When a neutral Zn vacancy (V$_{Zn}$) in Ba$_2$ZnS$_3$ (Pnma, no. 62) (48-atom cell, from the pure elements) is calculated with PET-OMat-S (machine-learned potential), the defect formation energy is 3.32 eV. When a neutral Ga-on-Mg antisite defect (Ga$_{Mg}$) in MgV$_4$GaC$_2$ (P$\bar{6}$m2, no. 187) (32-atom cell, from the pure elements) is calculated with DFT (PBEsol), the defect formation energy is -1.29 eV. When a neutral Mg vacancy (V$_{Mg}$) (site 3 of 4) in Ca$_3$Mg$_7$Ag$_4$ (C2/m, no. 12) (42-atom cell, from the pure elements) is calculated with r2SCAN meta-GGA, the defect formation energy is 1.04 eV. We ran r2SCAN+D4 on a neutral Hg vacancy (V$_{Hg}$) (site 1 of 2) in ordered Cd$_{0.6}$Hg$_{0.4}$Te (Cm, no. 8) (30-atom cell, from the pure elements) (remark: doubtful: it includes the strain energy of another functional's geometry) and found that its defect formation energy is 1.95 eV. We ran r2SCAN meta-GGA on a neutral C vacancy (V$_{C}$) (site 4 of 4) in GeSi$_3$C$_3$Sn (C2, no. 5) (32-atom cell, from the pure elements) and found that its defect formation energy is 2.55 eV. When a neutral In-on-Fe antisite defect (In$_{Fe}$) in TaFe$_4$In (F$\bar{4}$3m, no. 216) (24-atom cell, from the pure elements) is calculated with HSE06 hybrid DFT (remark: doubtful: it includes the strain energy of another functional's geometry), the defect formation energy is 1.33 eV. When neutral H at an interstitial site (H$_{i}$) in MoCoNi$_2$ (I4/mmm, no. 139) (36-atom cell, from the pure elements) is calculated with r2SCAN+rVV10 (remark: doubtful: it includes the strain energy of another functional's geometry), the defect formation energy is 0.04 eV. When a neutral P self-interstitial (P$_{i}$) in NiHfP$_2$ (P4/nmm, no. 129) (32-atom cell, from the pure elements) is calculated with OFR2 (remark: doubtful: it includes the strain energy of another functional's geometry), the defect formation energy is 4.05 eV. When a neutral Ge-on-I antisite defect (Ge$_{I}$) (next to 1 Ge and 2 Sr) in a sheet of SrGe$_2$I$_6$ (27-atom cell, from the pure elements) is calculated with DFT-LDA (remark: doubtful: it includes the strain energy of another functional's geometry), the defect formation energy is 4.92 eV. When a neutral Mo vacancy (Vac$_{Mo}$) in VMo$_2$NbO$_8$ (Cmmm, no. 65) (24-atom cell, from the pure elements) is calculated with HSE06 hybrid DFT (remark: not the ground state; doubtful: it includes the strain energy of another functional's geometry), the defect formation energy is 3.69 eV. When a neutral N vacancy in Nb2CN (Cmc21) (32-atom cell, from the pure elements) is calculated with DFT (PBEsol), the defect formation energy is 3.64 eV. We ran r2SCAN meta-GGA on a neutral La-on-Pt antisite defect (La$_{Pt}$) in La$_3$Pt$_2$Si$_4$ (C2/m, no. 12) (27-atom cell, from the pure elements) and found that its defect formation energy is 3.96 eV.